Calculations on an O atom (bonded to 2 In and 1 Ga at 1.86 to 2.16 Å) in amorphous InGaZnO4 of low density (5.53 g/cm³) (defect-free, quenched sample 1) with LAK on r²SCAN geometries (remark: such values missed their lab check; a learned potential made the glass) yield a quadrupole coupling C_Q of ¹⁷O of 4.92 MHz.